DFT results

- tetragonal copper dialuminide [I4/mcm], pair of substitutional manganese (replacing copper) and interstitial hydrogen atoms, θ phase structure, 96-site supercell: DFT-r2SCAN Mn-H distance (in the most stable configuration found) 3.39 Å